Calculated properties

α-quartz SiO2, aluminum–zirconium complex (Al_{Si}–Zr_{Si}), charge 0, C1 symmetry by HSE06 at r²SCAN's lattice -> interatomic distance d_Al–O from the defect Al, averaged over 3 adjacent O atoms 1.709 Å
HfSiO4 in I41/amd, Al on Si's site next to F on O's site, charge 0, Cs symmetry by r²SCAN -> interatomic distance d_Al–O from the defect Al, averaged over 3 adjacent O atoms 1.700 Å, F-Al bond distance at the defect site 1.760 Å, total magnetic moment (spin contribution) 0 Bohr magnetons